First-principles data

crystal & space group & case & theory & remark & isotropic part of the ²⁹Si hyperfine tensor [MHz] & axial component b of the ²⁹Si hyperfine tensor (A∥ = a + 2b) [MHz] \\
\hline
diamond cubic Si & Fd-3m & Zn on Si's site next to interstitial F, charge 0, spin 1/2, about Cs symmetry, nucleus: Si with 3 Si at 2.32 to 2.34 Å and 1 Zn at 2.51 Å, with the most spin & r²SCAN on HSE06 geometries & the isotropic part lacks core polarization & -93.3 & -37.8 \\